| formula | space group | system | method | remark | E_form [eV] |
|---|---|---|---|---|---|
| AlGaMgSe₃Te | P1, #1 | neutral Ga-on-Te antisite (Ga_{Te}), relative to the pure elements, supercell of 35 atoms | DFT-PBEsol | - | 2.54 |
| C₃NS₄Y₈ | R3̄m, #166 | neutral S-site vacancy (V_{S}) (site 2 of 2), relative to the pure elements, supercell of 32 atoms | hybrid DFT (HSE06) | doubtful: it includes the strain energy of another functional's geometry | 4.82 |